Computed values

Ti3TaSi2 (space group Cmmm) | DFT-r2SCAN | volume: 15.4 Å³/atom
Zr8Pt2AgAu (space group I4/mmm), -2.4% biaxial strain in the (100) plane, other dimensions held | MACE-MPA-0 (machine-learned potential) (remark: without LO-TO splitting) | top optical phonon: 233 cm-1
YAgTeSe (space group Cmm2) | MACE-MPA-0 (machine-learned potential) | energy of formation: -1.09 eV/atom
MgZn2O3 (space group P3m1) | DFT-PBEsol | shear modulus (Hill average): 42.16 GPa | Young's modulus (Hill average): 114.7 GPa | elastic constant C11: 216.3 GPa | elastic constant C12: 108.8 GPa | elastic constant C13: 89.82 GPa
NaLiRaSnSe4 (space group I-4), +2.4% [001] uniaxial strain | DFT-PBEsol | calculated smallest direct gap: 1.916 eV
Cd4Zn3S5Te2 (space group R3m), -1% isotropic strain within the (0001) plane | Stillinger-Weber (force field) | lowest optical phonon at the zone centre (negative if imaginary): 29.49 cm⁻¹
Mn3ZnN antiperovskite | DFT (LDA) | net moment: 0.62 μB/atom
K2SrCd2S4 (space group C2/m) | DFT-PBEsol | calculated band gap: 1.58 eV
Nb5Ni (space group P4/mmm) | DFT-HSE06 | density of states within about 0.2 eV of the Fermi level: 0.865 states/eV per atom
Ge2NiCl6 (space group P-3) | rVV10 | net moment: 0.22 μB/atom
Al2WO6 (space group P-31m), -2.4% isotropic strain within the (0001) plane | r2SCAN+D3(BJ)-ATM | lowest optical phonon at the zone centre (negative if imaginary): 278.1 cm⁻¹ | mean electronic relative permittivity: 4.815 | long-wavelength refractive index (mean over directions): 2.194 | birefringence (extraordinary less ordinary index): 0.193
RbH2I (space group Pmmn) | RPA@r2SCAN | energy of formation: -0.90 eV/atom
LuScTe2BrCl (space group Pmm2) | HSE06+D3 | calculated band gap: 1.35 eV
Hf5ZrGa2N2 (space group Amm2) | vdW-DF3-opt1 | volume: 16.2 Å³/atom
CaBi2O6 (space group P-31m), +0.5% biaxial strain in the (0001) plane | DFT-r2SCAN | volume: 14.8 Å³/atom
Cu7AgP4 (space group P-43m) | DFT-PBEsol | calculated band gap: 0.00 eV
TiIr (space group Cmmm), biaxially strained by +1.5% in the (001) plane, cell otherwise fixed | DFT-r2SCAN | density of states within about 0.2 eV of the Fermi level: 0.653 states/eV per atom | mean Fermi velocity: 3.577 10⁵ m/s | energy relative to the unstrained cell: 11.63 meV/atom | mean in-plane stress, positive in tension: 8.000 GPa
Cd4S3Se (space group I4/mmm) | DFT-r2SCAN | volume: 21.0 Å³/atom
Mg2CdPt3Zn2 (space group Immm) | DFT-r2SCAN | density: 11.70 g/cm³ | mean distance to the nearest neighbour: 2.699 Å | lattice constant a: 3.776 Å | lattice constant b: 4.081 Å | lattice constant c: 16.16 Å | mean distance from the Pt site to its 12 nearest neighbours: 2.824 Å
Zn7S3Te4 (space group Imm2) | MACE-MPA-0 (machine-learned potential) | energy of formation: -0.58 eV/atom
LiAg3TiS4 (space group P-43m) | DFT-r2SCAN | energy of formation: -0.81 eV/atom
KAsF6 (space group R-3), +1.5% [0001] uniaxial strain | DD-PBE0 | calculated smallest direct gap: 12.42 eV
RhCu2In (space group P4/mmm), +1.2% uniaxial strain along [001] | TM | volume: 14.1 Å³/atom
TiGe3O8 (space group P-4m2) | DFT-HSE06 (remark: doubtful: it includes the strain energy of another functional's geometry) | energy of mixing from TiO2 and GeO2 in the Fd-3m structure: -23.33 meV/atom
Nb5Pd (space group Cmmm), +2% biaxial strain in the (010) plane | PET-OMat-S (machine-learned potential) | lowest optical phonon at the zone centre (negative if imaginary): 109.7 cm⁻¹
Ta10VMo (space group I4/mmm) | DFT-HSE06 | calculated band gap: 0.00 eV
FrKBr2 (space group R-3m) | DFT-HSE06 | volume: 44.3 Å³/atom
Mg3BeN2O (space group P4/mmm) | DD-r2SCANH | calculated band gap: 3.17 eV
Co3Si (space group P6_3/mmc), +1.2% [0001] uniaxial strain | DFT-HSE06 | calculated band gap: 0.00 eV; vs experimental value: unstrained Co3Si (phase not stated): band gap = 0 eV (metallic, no gap)
HfW2O8 (space group P-3m1), -0.8% biaxial strain in the (0001) plane | HSE06+D3 | lattice constant a: 5.797 Å | lattice constant c: 6.283 Å | density: 6.123 g/cm³ | mean distance to the nearest neighbour: 1.789 Å | shortest distance from W to its first shell of neighbours: 1.721 Å | longest distance from W to its first shell of neighbours: 1.791 Å
SnGeAs2 (space group I-42d) | optB86b-vdW | volume: 24.9 Å³/atom
Cu2PbTe3 (space group Imm2) | HISS | calculated band gap: 0.00 eV